Calculated properties

crystal; space group; method; Co 3d orbital occupancy per atom; band center ε_3d − E_F of occupied Co states [eV]; Si 3p orbital occupancy per atom; band center ε_3p − E_F of occupied Si states [eV]
CaCoSi; P4/nmm; r2SCAN+rVV10; 8.1; -2.01; 3.4; -3.09